First-principles data

r2SCAN-D4//PBE0-D3(BJ) predicts that the gas-phase reaction Ga(GeH3)Cl2 → GaCl2 + GeH3 (remark: not checked against measurements) has a ΔH_diss(298 K) of the bond of 261.5 kJ mol⁻¹.
RPBE//r2SCAN+rVV10 gives tricarbonyl(trimethylenemethane)ruthenium adsorbed on pristine Co(0001) (surface cell area 0.84 nm²) (remark: not checked against measurements; the adsorbed molecule has a nearly broken bond) an adsorption energy of the intact molecule, negative when bound of -0.24 eV.